Fe6BSi2 (space group P31m), neutral Fe vacancy (13-fold site), 27-atom cell / N12 / density of states within about 0.4 eV of the Fermi energy: 0.789 states/eV per atom / DOS spin polarization near E_F: -37.31 % / cell spin magnetic moment: 32.41 μB / largest on-site spin moment: 2.109 μB
monoclinic CoTiRhSe4 (space group #8), (010) surface plane, 7.0 Å film / r2SCAN / VBM depth below vacuum: 5.25 eV
MgZrPd (space group P31m), neutral B interstitial, 27-atom cell, from the pure elements / SCAN+rVV10 (remark: doubtful: it includes the strain energy of another functional's geometry) / defect formation enthalpy ΔH_f: -0.12 eV
orthorhombic Hf6Re2WPt3 (space group #65) / BEEF-vdW / volume per atom: 18.1 A^3/atom
rhombohedral BaHf4S8 (space group #166), chlorine at the sulfur position (site 2 of 2), 1 in 16 / PBEsol / substitutional energy: 0.37 eV
K2NaZnF6, (110) film, about 9 Å thick, with Cl for the outermost F / HSE06 / calculated VBM–CBM gap: 0.00 eV
rhombohedral BaLaNO (space group #160) / MACE-MPA-0 (machine-learned potential) (remark: doubtful: the cell is unstable against strain in DFT) / Voigt–Reuss–Hill shear modulus: 41.69 GPa / aggregate Young's modulus Y (VRH): 107.5 GPa / elastic stiffness constant C11: 148.9 GPa / elastic stiffness constant C12: 54.89 GPa / elastic stiffness constant C13: 49.30 GPa / elastic stiffness constant C33: 158.5 GPa
hexagonal NpIrSn (space group #189) / HSE06 / density of states within about 0.2 eV of the Fermi energy: 0.277 states/eV per atom / DOS spin polarization near E_F: 49.42 % / largest on-site spin moment: 3.121 μB
monoclinic AgCu8In3 (space group #8), neutral indium vacancy (next to 3 Ag, 12 Cu and 1 In), 36-atom cell / HSE12s / density of states within about 0.4 eV of the Fermi energy: 0.292 states/eV per atom
TaIrCu4 (space group F-43m), neutral Ta-on-Ir antisite, 24-atom cell, from the pure elements / mBEEF (remark: doubtful: it includes the strain energy of another functional's geometry) / defect formation enthalpy ΔH_f: 1.50 eV
orthorhombic Sr2Ag (space group #62), (100) surface plane, 8.8 Å film / HISS / density of states within about 0.2 eV of the Fermi energy: 0.696 states/eV per atom
X2 phase Y2SiO5, strontium at the yttrium position (6-fold site), 1 in 8 / optB88-vdW / cell spin magnetic moment: 1 μB / largest on-site spin moment: 0.462 μB
tetragonal Sr2Au4Al3Ge (space group #115), arsenic at the germanium position, 1 in 4 / AM05 / density of states within about 0.4 eV of the Fermi energy: 0.429 states/eV per atom
tetragonal V2Sn (space group #139), (110) surface plane, 6.9 Å film / r2SCAN / E_vac − E_F: 4.54 eV
Sr2AuBi, film with its surfaces parallel to the (110) planes, about 8 Å thick, with Sb for the outermost Bi / LDA / E_vac − E_F: 3.34 eV
C15 TiCr2, copper at the chromium position, 1 in 16 / HSE06 / substitutional energy: 0.41 eV
trigonal Mg2HgZnS4 (space group #156) / PET-MAD-S 1.6+D3(BJ) (machine-learned potential) / frequency of the lowest Γ-point optical mode (negative values denote imaginary frequencies): 26.34 1/cm
Fr2ZnCdSb2 (space group Amm2) / LC-ωPBE / volume per atom: 38.3 A^3/atom
Au2Ag6Sb, film with its surfaces parallel to the (010) planes, about 13 Å thick (on the ordered crystal's own axes), with Mg for the outermost Ag / PBEsol / calculated VBM–CBM gap: 0.00 eV
monoclinic TaMoS2Te2 (space group #6), two-dimensional (2D) nanosheet, 1 layer / OFR2 (remark: doubtful) / E_vac − E_F: 4.83 eV
Ga4Al2N3P3 (space group R3), neutral N-on-P antisite (site 3 of 3), 24-atom cell / r2SCAN / calculated HOMO-LUMO energy gap ΔE_HL: 0.000 eV
orthorhombic Cu2SiS3 (space group #36), tin at the copper position, 1 in 12 / r2SCAN / cell spin magnetic moment: 1 μB / largest on-site spin moment: 0.208 μB
tetragonal EuRu2Si2 (space group #139) / HSE12 / calculated VBM–CBM gap: 0.00 eV
orthorhombic BaCo2Ga5 (space group #71), (010) surface plane, 13.7 Å film / N12 / density of states within about 0.2 eV of the Fermi energy: 0.551 states/eV per atom